The initial uptake of bis(ethylcyclopentadienyl)ruthenium after the inhibitor butylphosphonic acid (100 Pa; a layer with a one-molecule gap in each cell wherever it stays, which leaves SiOCH with none) on amorphous WO3 with 4.1 OH per nm² (a model of tungsten's native oxide) versus methylated amorphous SiO2 (a model of SiOCH), with 2.8 Si-CH3 and 1.4 OH per nm² (precursor at 10 Pa) was studied in transition-state theory on HSE06-D3(BJ)//r2SCAN+rVV10 (no better than guessing on published processes) (remark: r2SCAN+rVV10 missed its lab check on sticking probabilities; first steps on ideal surfaces, not a film's selectivity; one patch of a glass that a learned potential made; the slab may have a lower form; this approach missed its lab check on selectivity; uptake on SiOCH may be too high; uptake on oxidised W is rough), where its orders of magnitude in uptake-rate ratio, oxidized W over SiOCH, at 250 °C equals 11.2 and its orders of magnitude in uptake-rate ratio, oxidized W over SiOCH, at 350 °C equals 8.9. Within PBEsol, RP-phase Sr4Ti3O10 co-doped with 1 Al and 1 Nb at the Ti site per 2 f.u. (lowest arrangement found, stress-free, space group Cmmm, the ideal Ruddlesden-Popper cell's axes a ≤ b, single domain at 0 K and fixed strain) (remark: the same calculation in r2SCAN+rVV10 missed its lab check; its symmetry isn't settled) is found to have a mean zero-frequency dielectric permittivity ε(0) of 76.4, a static relative permittivity along the a axis of 101, a static dielectric constant along b of 101 and a static permittivity parallel to the c axis of 28.0. An O atom (bonded to 4 In; 3.49 Å from the defect) at interstitial H (charge -1; as H on metal; nearest metals Zn at 1.6 Å, In at 1.9 Å, In at 2.9 Å, Zn at 3.1 Å and In at 3.5 Å) in amorphous indium-zinc oxide (5:1 In:Zn) was studied in r2SCAN (remark: such values missed their lab check; a learned potential made the glass; usually not the lowest form at this charge), where its ¹⁷O C_Q equals 1.39 MHz and its quadrupolar asymmetry equals 0.09. Within transition-state theory on rev-vdW-DF2//r2SCAN+rVV10, the reaction [C2H3O2]* + Ru(acac)3 → acac* + [C2H3O2]Ru(acac)2 (Ru(acac)3 = tris(acetylacetonato)ruthenium) at a full inhibitor layer of acetic acid (bound by AcOH + NH2* → C2H3O2* + NH3; 4.3 per nm²), less one molecule per cell, on amorphous Si3N4 with 4.3×10¹⁴ cm⁻² NH2 and 4.3×10¹⁴ cm⁻² NH (1.16 nm² cell, gas at 10 Pa) (remark: not checked against measurements; its edge-sharing tetrahedra may be unusually reactive; one patch of a glass that a learned potential made; the slab has a lower form; with estimated vibrations) is found to have a base-10 logarithm of the per-site net rate in s⁻¹ at 150 °C, assuming no competing reactions of -34.6, a base-10 logarithm of the per-site net rate in s⁻¹ at 250 °C, assuming no competing reactions of -28.7 and a base-10 logarithm of the per-site net rate in s⁻¹ at 350 °C, assuming no competing reactions of -24.7. Within HSE06 on r2SCAN geometries, an O atom (bonded to 4 In; 2.85 Å from the defect) at an O vacancy holding two H (charge 0; as two H on metals; the missing O was bonded to 3 In and 1 Ga; nearest metals Ga at 1.8 Å, In at 2.3 Å, In at 2.7 Å, In at 2.7 Å and In at 3.4 Å) in amorphous In-Ga-Zn oxide (In:Ga:Zn = 3:1:1) (remark: such values missed their lab check; a learned potential made the glass; the sign means little, as η is near 1) is found to have a ¹⁷O C_Q of 1.90 MHz. A palladium-for-aluminum substitution in CuAl2 in I4/mcm was studied in r2SCAN, where its Bader charge on Pd equals -1.16 e, its atomic magnetic moment of palladium equals 0.0 Bohr magnetons, its relaxation volume ΔV_rel equals -2.3 Å^3, its minimum Pd-Al distance equals 2.52 Å and its minimum Pd-Cu distance equals 2.70 Å. An In atom (bonded to 6 O; 2.75 Å from the defect) at interstitial H (charge +1; as a hydroxyl; nearest metals Zn at 2.4 Å, In at 2.7 Å, In at 2.9 Å, In at 2.9 Å and In at 2.9 Å) in non-crystalline In–Ga–Zn oxide with [In]:[Ga]:[Zn] = 5:1:3 was studied in r2SCAN (remark: not checked against measurements; a learned potential made the glass; includes a lasting rearrangement of the glass; without the cell's charged background, about 0.2 eV higher per unit of positive charge; with the core hole its sign may differ), where its initial-state In 1s binding energy relative to the average for indium in the defect-free film equals -0.18 eV and its In 1s binding energy shift without final-state effects, relative to the same atom in the absence of the defect equals 0.21 eV. Within transition-state theory on HSE06-D3(BJ)//r2SCAN+rVV10 with a CCSD(T) cluster correction, the etch step (*O)3SiCl + HF(g) → (*O)3SiF + HCl(g) (HF replacing Cl) on (101) surface of α-cristobalite SiO2 with a single-silanol density of 4.9 nm⁻² (1.63 nm² cell) (remark: r2SCAN+rVV10 missed its lab check on barriers; a higher saddle may lie on the way) is found to have a log₁₀[r(1 Torr, 250 °C)/s⁻¹] for reaction from the gas phase (r per free site) of -10.8, a log₁₀[r(1 Torr, 600 °C)/s⁻¹] for reaction from the gas phase (r per free site) of -5.4, a log10 of the rate constant in s⁻¹ for passage from the adsorbed state through the TS at 25 °C of -21.3, a log10 of the rate constant in s⁻¹ for passage from the adsorbed state through the TS at 250 °C of -6.6 and a log10 of the rate constant in s⁻¹ for passage from the adsorbed state through the TS at 600 °C of 1.2. Within LAK + Boltzmann transport with a constant mean free path, Nb3Bi in Pm-3n (r2SCAN structure) (remark: the same calculation in r2SCAN missed its lab check; the mean Hall coefficient's sign depends on the scattering that is assumed) is found to have a weak-field ordinary Hall coefficient at 295 K of 2.27 ×10⁻¹⁰ m³/C. Within DD-RSH-CAM, a hafnium-for-aluminum substitution in AlAs is found to have a shortest Hf–As bond length, q = +1 of 2.57 Å, a displacement of Hf from the lattice site in charge state +1 of 0.09 Å, a shortest Hf–As bond length, q = 0 of 2.59 Å and a displacement of Hf from the lattice site in charge state 0 of 0.05 Å. Within RPBE on rescaled r2SCAN geometries, the substitutional-interstitial Mg-N pair (Mg on the Cu site) in Cu in Fm-3m (108-site supercell, 3.05 Å apart, sharing 3 host neighbours, N beside 6 Cu) (remark: not checked against measurements) is found to have an E_b (positive if bound) of 0.088 eV. Rh in Fm-3m (in shear on (001) along [100], other stresses relaxed) was studied in r2SCAN, where its deformation energy (15.8% strain in shear) equals 162.2 meV/atom and its deformation energy (17.5% strain in shear) equals 185.9 meV/atom. interstitial F in amorphous In-Ga-Zn oxide (In:Ga:Zn = 1:1:4) (mean over sites, Fermi level at the conduction band minimum, against ½F2) was studied in HSE06 (relaxed in HSE06) (remark: a learned potential made the glass; not checked against measurements), where its defect formation energy, q = -1 equals -3.13 eV. Hydrogen in an interstitial position neighboring a substitutional tin atom in Si (net spin 1 μB at charge 0 and 0 μB at charge -1) was studied in HISS (remark: one charge is never the lowest (negative U); this method missed its lab check), where its acceptor ionization energy (0/-) equals 0.78 eV and its charge-state transition level (0/-) under the CBM equals 0.64 eV. An aluminum-for-zirconium substitution in monoclinic ZrO2 (charge -1, no free-carrier scattering, 1e20 defects/cm³, averaged over directions) was studied in r2SCAN + T-matrix and Boltzmann transport (remark: this method missed its lab check on dopants that give free carriers; the host's anharmonic force constants fit less well than usual), where its phonon thermal conductivity at 300 K with the defect's mass mismatch but unchanged force constants equals 10.4 W m⁻¹ K⁻¹. Within PBE0-D3(BJ)//ωB97X-D3(BJ), the gas-phase electron-impact dissociative ionization BCl2(AsH3) + e⁻ → Cl⁺ + BCl(AsH3) + 2e⁻ (remark: not checked against measurements; a ligand is only loosely held, with no true bond) is found to have a minimum energy thermochemically required for the reaction at 0 K of 17.21 eV.